Computed values

| Compound | Symmetry | Method | Result |
|---|---|---|---|
| Y3RhB7 | Cmcm | r2SCAN | interband ε2 (3 eV) 11; interband ε2 (5 eV) 8.0 |
| CuVP2S6 | P1 | r²SCAN+rVV10 | electron mass within layers 7.3 m_e; electron density of states mass 5.3 m_e; effective density of conduction states at 300 K 3e+20 per cm³; distance to the next conduction band of its spin 0.87 eV; distance to the conduction bottom of the other spin 0.99 eV; hole mass 2.7 m_e |
| Ag3 Ca2 | R3̄m | r2SCAN | field gradient Vzz (Ca) 0.71 ×10²¹ V/m²; field gradient's asymmetry (Ca) 0.00; quadrupole coupling size (Ca) 0.699 MHz; highest NQR line (Ca) 0.150 MHz |
| La6 S2 Sb1 Te3 | C2/m | r²SCAN+rVV10 | mean interband ε2 from 800 to 2500 nm 17 |